Calculated properties

[r2SCAN-D4//rev-vdW-DF2] gaseous Al3(NMe2)3H6 in the saturated vapor over solid Al3(NMe2)3H6, molecular crystal, space group P21/c, 4 formula units per primitive cell (remark: the same calculation in rev-vdW-DF2 missed its lab check on differences between like compounds; melting and decomposition are ignored; this method overstates metal-organics' vapor pressures, on average over tenfold): equilibrium mole fraction at the temperature corresponding to a vapor pressure of 1 mmHg = 1